Computed values

r2SCAN meta-GGA run on Mo₂RuSe₄ [P-1], Te_Se center (site 4 of 4), 1 of 16 replaced finished: substitution energy = 0.67 eV
HSE06 hybrid DFT run on Zr₅Sn₃P [P6₃/mcm], Bi_P center, 1 of 4 replaced finished: substitution energy = 3.47 eV
DFT-LDA run on zinc-blende BeSe, Ge_Se center, 1 of 27 replaced (remark: doubtful: it includes the strain energy of another functional's geometry) finished: substitution energy = 4.55 eV
DFT (PBEsol) run on AlCl₃, Sn_Al center in a sheet, 1 of 8 replaced finished: substitution energy = 3.07 eV
MACE-MPA-0 (machine-learned potential) run on Zr₅Te₆ [P-3m1], Sb_Zr center (site 1 of 4), 1 of 15 replaced finished: substitution energy = 2.62 eV
DFT-LDA run on In₄Au₃SnBi [P3m1], Pb_In center (site 2 of 4), 1 of 16 replaced (remark: doubtful: it includes the strain energy of another functional's geometry) finished: substitution energy = 0.34 eV
HSE06 hybrid DFT run on Ag₂Te₂Se [P-1], Cl_Te center, 1 of 14 replaced (remark: doubtful: it includes the strain energy of another functional's geometry) finished: substitution energy = -0.99 eV
HSE06 hybrid DFT run on TaSiC₂ [Cm], Ga_Si center (site 1 of 2), 1 of 12 replaced finished: substitution energy = 0.63 eV
r2SCAN meta-GGA run on Ni₄Al [C2/m], Sn_Al center, 1 of 6 replaced finished: substitution energy = 1.27 eV
DFT (PBEsol) run on Y₄CuSn₈ [Pmm2], La_Y center (site 2 of 4), 1 of 8 replaced finished: substitution energy = 0.07 eV
DFT (PBEsol) run on monoclinic ZrO₂ [P2₁/c], Sn_Zr center, 1 of 8 replaced finished: substitution energy = 5.84 eV
SOGGA run on InAu₅Sb₂ [P2₁/m], Cd_In center, 1 of 4 replaced (remark: doubtful: it includes the strain energy of another functional's geometry) finished: substitution energy = 0.24 eV
rVV10 run on Sb2AsS2 [C2/m], C substituting for As, 1 in 6 finished: substitution energy = 3.06 eV
SevenNet-l3i5+D3(BJ) (machine-learned potential) run on MgHOF [Pnma], N_O center, 1 of 8 replaced finished: substitution energy = 5.28 eV
rSCAN run on Cd₄Hg₂S₅Se [P3m1], Al_Hg center (next to 1 S and 3 Se), 1 of 6 replaced (remark: doubtful: it includes the strain energy of another functional's geometry) finished: substitution energy = -1.43 eV
HSE06 hybrid DFT run on Zr₅Pb₃As [P6₃/mcm], Zn_As center, 1 of 4 replaced finished: substitution energy = 1.61 eV